Calculated properties

Mg2Hg2RuO6 (magnesium mercury ruthenium oxide) [C2/m, No. 12] | DFT-r2SCAN | sizes of spin moments (with spin-orbit coupling, Ru) 1.04 μB
FeGa2S4 [P-3m1] | r²SCAN+rVV10 shifted to the HSE06 gap | refractive index at 589 nm (across c) 2.07 | refractive index at 589 nm (along c) 2.74